First-principles data

Within PET-OMat-S (machine-learned potential), In incorporated on the Mg sublattice in bridgmanite (MgSiO3) (Pnma, No. 62) (site fraction 1/8) is found to have an energy of substitution of 5.01 eV.
cubic Ru6Hf2C (Fm-3m, No. 225) was studied in r²SCAN, where its electronic DOS in a window of about ±0.4 eV centered on the Fermi energy equals 0.923 states/eV per atom.
A neutral Cu vacancy (next to 9 Cu and 4 Pt) in PtAgCu3 (I4mm) (45-atom cell) was studied in r²SCAN, where its electronic DOS in a window of about ±0.4 eV centered on the Fermi energy equals 0.350 states/eV per atom.
A neutral Pt vacancy (next to 1 S and 5 Se) in TaPt2SSe5 (Cm) (36-atom cell, from the pure elements) was studied in LDA (remark: doubtful: it includes the strain energy of another functional's geometry), where its formation energy equals 1.44 eV.